DFT results

1. wurtzite GaN (11-20) slab model (space group P63mc, 10 cation layers, no substrate), 3 H2O(ads) per side per cell, cell area 29 Å²: r2SCAN+rVV10 (remark: not checked against measurements) tensile (+) or compressive (−) surface stress along the cell's 5.19 Å axis 0.40 N/m, in-plane surface stress normal to the 5.19 Å lattice vector (positive = tensile) 0.27 N/m, shear surface stress along the 5.19 Å cell edge (absolute value) 0.25 N/m